ZnSe (F-43m), intrinsic stacking fault on (111), under 3% compressive strain along the plane's normal, counting the work against that constant stress / HSE06 on r2SCAN geometries (remark: not checked against measurements) / planar fault energy 20.4 mJ/m²
C (Fd-3m), intrinsic stacking fault on (111), with 2×10²⁰ free electrons per cm³ / r2SCAN (remark: not checked against measurements) / planar fault energy 304 mJ/m²